DFT results

According to LDA on r2SCAN+rVV10 geometries, an unsupported 4-cation-layer HfO₂ (100) slab cleaved from the centrosymmetric orthorhombic Pbcn phase (hkl relative to a 4.9 Å × 5.7 Å × 5.2 Å cell, unpassivated) (remark: not checked against measurements) has an E_surf (mean of both faces) of 2.1 J m-2, an energy with respect to the bulk monoclinic (P21/c) phase of 1169.0 meV per cation, a parent bulk phase energy with the monoclinic (P21/c) bulk set to zero of 184.9 meV per cation and an abs. face-to-face vacuum-level offset of 0.00 eV. According to PBEsol on r2SCAN+rVV10 geometries, a free-standing (010) film of 6 cation layers cut from antipolar orthorhombic (Pbca) Hf0.5Zr0.5O2 (indexed on a 10.0 × 5.2 × 5.1 Å cell, Hf and Zr in alternate planes, at -3% biaxial strain, bare) (remark: not checked against measurements) has an E_surf (mean of both faces, relative to the equally strained crystal) of 1.8 J m-2, an energy above the unstrained bulk P21/c phase of 562.0 meV per cation, a bulk energy change from the unstrained monoclinic (P21/c) phase to the parent crystal at the slab's strain of 106.9 meV per cation and an abs. face-to-face vacuum-level offset of 0.03 eV. At the r2SCAN on r2SCAN+rVV10 geometries level, an unsupported 7-cation-layer ZrO₂ (101) slab cleaved from the centrosymmetric orthorhombic Pbcn phase (hkl relative to a 5.0 Å × 5.6 Å × 5.2 Å cell, unpassivated) (remark: not checked against measurements; the Pbcn crystal isn't quite a minimum) shows an E_surf (mean of both faces) of 1.5 J m-2, an energy with respect to the bulk monoclinic (P21/c) phase of 675.6 meV per cation and an abs. face-to-face vacuum-level offset of 0.60 eV.